According to r2SCAN meta-GGA, migration of the Ni interstitial in ZnO (path: the lowest for long-range travel within one plane, charge +2) (remark: a rival form or path lies close; not checked against measurements) has a migration volume (positive if pressure raises the barrier) of 6.0 Å³.
At the DFT (PBEsol) level, migration of the Pt interstitial in alpha-Al2O3 (R-3c, rhombohedral) (path: the lowest for long-range travel, charge 0) (remark: depends on the cell's size; a rival form or path lies close; not checked against measurements) shows a migration volume (positive if pressure raises the barrier) of 0.5 Å³, a slope of the migration barrier with tensile biaxial strain in the (001) plane of -57 meV/%, a slope of the migration barrier with tensile strain under uniaxial stress along [100] (minimum over orientations) of -62 meV/% and a slope of the migration barrier with tensile strain under uniaxial stress along [100] (maximum over orientations) of 10 meV/%.
At the HSE06 hybrid DFT level, migration of the Zn interstitial in AlAs (path: the lowest for long-range travel, charge 0) (remark: a rival form or path lies close; not checked against measurements) shows a migration volume (positive if pressure raises the barrier) of 3.1 Å³, a slope of the migration barrier with tensile biaxial strain in the (001) plane of -16 meV/%, a slope of the migration barrier with tensile strain under uniaxial stress along [110] (minimum over orientations) of -49 meV/% and a slope of the migration barrier with tensile strain under uniaxial stress along [110] (maximum over orientations) of 34 meV/%.
At the r2SCAN meta-GGA level, migration of the Br interstitial in CuAu-type GaInAs2 (an ordered alloy, path: the lowest for long-range travel within one plane, charge +1) (remark: a rival form or path lies close; not checked against measurements) shows a migration volume (positive if pressure raises the barrier) of 4.5 Å³, a slope of the migration barrier with tensile biaxial strain in the (001) plane of -71 meV/%, a slope of the migration barrier with tensile strain under uniaxial stress along [100] of the tetragonal cell (minimum over orientations) of -91 meV/% and a slope of the migration barrier with tensile strain under uniaxial stress along [100] of the tetragonal cell (maximum over orientations) of 21 meV/%.
At the RPBE level, vacancy-mediated N diffusion on the C sublattice in rock-salt TaC (Fm-3m, cubic) (path: the lowest for long-range travel) (remark: a rival form or path lies close; not checked against measurements) shows a migration volume (positive if pressure raises the barrier) of 6.5 Å³, a slope of the migration barrier with tensile biaxial strain in the (001) plane (minimum over orientations) of -282 meV/%, a slope of the migration barrier with tensile biaxial strain in the (001) plane (maximum over orientations) of -149 meV/%, a slope of the migration barrier with tensile strain under uniaxial stress along [100] (minimum over orientations) of -137 meV/% and a slope of the migration barrier with tensile strain under uniaxial stress along [100] (maximum over orientations) of -24 meV/%.
At the HSE06 hybrid DFT level, migration of the Hf interstitial in cubic CaF2 (path: the lowest for long-range travel, charge +2) (remark: a rival form or path lies close; not checked against measurements) shows a migration volume (positive if pressure raises the barrier) of 13.8 Å³.